| Crystal | Case | Functional | Remark | Defect formation energy at mid-gap [eV] |
|---|---|---|---|---|
| Ba5V3O12F apatite | Cl replacing O (Cl_O), most favourable growth environment for this defect, position 12i, (x, y, z) = (0.09, 0.35, 0.58) | r2SCAN with HSE06 band edges | further charges may be stable | 1.08 |